DFT results

## aluminum nitride, hafnium–boron complex (HfAl–BAl), charge 0, spin 1/2, about C1 symmetry, nucleus: Al with 4 N at 1.88 to 1.95 Å, 2.87 Å from the atom with the most spin
DFT-HSE06 results
remark: the isotropic part lacks core polarization
aluminum-27 A-tensor principal value closest to zero: -1.04 MHz
principal ²⁷Al hyperfine coupling of second-largest magnitude: -1.57 MHz
²⁷Al principal hyperfine constant Aii (largest in magnitude): 15.0 MHz

## α-alumina (R-3c), substitutional iridium impurity at the aluminum site (IrAl), charge -3, spin 1/2, about C1 symmetry, nucleus: Al with 6 O at 1.89 to 2.08 Å, 2.56 Å from the atom with the most spin
DFT-HSE06 results
remark: this charge is never the stable one; the isotropic part lacks core polarization
aluminum-27 A-tensor principal value closest to zero: 23.4 MHz
principal ²⁷Al hyperfine coupling of second-largest magnitude: 23.6 MHz
²⁷Al principal hyperfine constant Aii (largest in magnitude): 36.5 MHz